First-principles data

formula & case & method & remark & result \\
\hline
surface step Al(CH$_{3}$)$_{3}$Cl* + RuCl(CO)$_{3}$* → Ru(CH$_{3}$)Cl(CO)$_{3}$* + Al(CH$_{3}$)$_{2}$Cl* on the Al/Ru-terminated (110) face of RuAl & - & optB88-vdW//rev-vdW-DF2 & this method puts whole depositions too far uphill & ΔE of reaction with adsorbates at infinite separation -1.01 eV \\
CoH* + H* → Co* + H$_{2}$* on Co/Si-terminated CoSi$_{2}$(110) & - & r2SCAN+rVV10//rev-vdW-DF2 & this method puts whole depositions too far uphill & ΔE of reaction with adsorbates at infinite separation 0.11 eV \\
CH$_{3}$CH$_{2}$OH* → CH$_{3}$CH$_{2}$O* + H* step on the (0001) facet of Ru precovered with 1.3 DMBD per nm² & 1.59 nm² cell, dmbd: 2,3-dimethylbutadiene & r2SCAN+rVV10//rev-vdW-DF2 & not checked against measurements & ΔE of reaction with adsorbates at infinite separation -0.73 eV \\
reaction Al(N(CH$_{3}$)$_{2}$)3Cl* → Al(N(CH$_{3}$)$_{2}$)3* + Cl* on Al/Cu-terminated η2-CuAl(001) (axes b < c < a) & - & r2SCAN+rVV10//rev-vdW-DF2 & this method puts whole depositions too far uphill & ΔE of reaction with adsorbates at infinite separation 0.38 eV \\
reaction Ni(Me-amd)2* → Ni(Me-amd)* + Me-amd* on Ni(111) & Me-amd: N,N'-dimethylacetamidinate & rev-vdW-DF2 & this method puts whole depositions too far uphill & ΔE of reaction with adsorbates at infinite separation 0.27 eV \\
amorphous CaMgSi2O6 & reaction Ca-O + H2 → Ca-H + H-O of one molecule with one Ca-O bond, lowest found in a search over such bonds & r2SCAN on r2SCAN+rVV10 geometries & the same calculation in r2SCAN+rVV10 missed its lab check on reaction energies; a learned potential made the glass; the search is unsure in glasses with a metal & reaction energy relative to the gas-phase molecule and the pristine glass (negative = exothermic) 0.83 eV \\
decomposition of surface-bound cyclopentadienyl into an adsorbed CCHCHCHCH ring and one hydrogen adatom on the aluminum-terminated (10$\bar{1}$1) face of Ni$_{2}$Al$_{3}$ & - & rev-vdW-DF2 & not checked against measurements & ΔE of reaction with adsorbates at infinite separation 0.04 eV \\
otherwise H-terminated Si(110) & reaction AsH2* + H* → AsH* + H2(g) (elimination from an adsorbed fragment; the group's H leaves with the other site's H) at two bonded surface atoms (Ge-AsH2 and Ge-H), periodic cell with a 1.25 nm² cross section & HSE06-D3(BJ)//r2SCAN+rVV10 & not checked against measurements; the path's product lies well above the lowest & reaction energy ΔE with the products at infinite separation 1.84 eV; E$_{adsorbed}$ products − E$_{reactants}$, before desorption 1.77 eV; desorption energy E$_{des}$ of the gaseous product 0.07 eV \\